DFT results

Pb3Si4C3Ge4 in R3m, No. 160 was studied in rVV10, where its mean density of states in a window of roughly ±0.4 eV centred on EF equals 0.308 states/eV per atom.
Fe6ScGe6 in P6/mmm, No. 191 (spin polarization neglected) was studied in r2SCAN (remark: doubtful), where its mean density of states in a window of roughly ±0.4 eV centred on EF equals 1.269 states/eV per atom.
Within rev-vdW-DF2, MoWV2Te8 in Pmm2, No. 25 (+0.75% equibiaxial strain in (010)) (remark: doubtful) is found to have a mean density of states in a window of roughly ±0.4 eV centred on EF of 0.538 states/eV per atom.
Within PBE, AuGa3In2Sb6 in P3m1, No. 156 is found to have a mean density of states in a window of roughly ±0.4 eV centred on EF of 0.271 states/eV per atom.
Hf3NbS8 in Pm-3m (at 4.5 GPa) was studied in TPSS (remark: doubtful: the average over energy may be far from the value at the Fermi level itself, and can even change the other way), where its mean density of states in a window of roughly ±0.4 eV centred on EF equals 0.470 states/eV per atom.
Within TPSS, Fe4LaP12 in Im-3, No. 204 is found to have a mean density of states in a window of roughly ±0.4 eV centred on EF of 0.299 states/eV per atom.
Ni3Lu2Si5 in Ibam, No. 72 was studied in PBE, where its mean density of states in a window of roughly ±0.4 eV centred on EF equals 0.279 states/eV per atom.
Within r²SCAN+rVV10, InB7N8 in P-6m2 (remark: doubtful) is found to have a mean density of states in a window of roughly ±0.4 eV centred on EF of 0.059 states/eV per atom.